Computed values

Formula & Case & Functional & Remark & Energy of substitutional S relative to the lowest-energy S configuration there [eV] & Energy of substitutional S paired with an Cu-site vacancy, relative to the lowest-energy S state there [eV] & Energy difference between the S interstitial or interstitialcy and the most stable state of S there [eV] \\
\hline
diffusion of sulfur along the Σ3 (111)[1-10] symmetrical tilt grain boundary in face-centered cubic copper & - & DFT-PBEsol & the same calculation in r2SCAN missed its lab check & 0.00 & 0.86 & 1.98 \\
S diffusion along the coincidence interface of Cu(111) with β-Si3N4(0001) & matched at 9:1 surface cells, rotated by 0°, Si3N4 strained by -0.3% and -0.3% & DFT-r2SCAN & this method missed its lab check; an idealized interface & 0.00 & 0.01 & 0.26 \\